Computed values

Within r2SCAN+rVV10, Bi on the Si site (Bi_Si) in ordered Si0.25Ge0.75 (#115) (1/8 substitution) (remark: doubtful: it includes the strain energy of another functional's geometry) is found to have an energy of substitution of 1.52 eV.